DFT results

Q: What does PBEsol give for PbBi (Pm-3m)?
A: The D_calc is 11.45 g cm⁻³, the mean nearest-neighbour (NN) spacing is 3.397 Å, the unit cell dimension a is 3.923 Å and the minimum distance from Pb to any other atom is 3.397 Å.

Q: What does r2SCAN give for tetragonal SrNiMnAs2 (I-4m2, No. 119)?
A: The D_calc is 5.880 g cm⁻³, the mean nearest-neighbour (NN) spacing is 2.604 Å, the unit cell dimension a is 4.022 Å, the unit-cell edge length c is 12.26 Å and the average distance from the Ni site to its 4 nearest neighbors is 2.425 Å.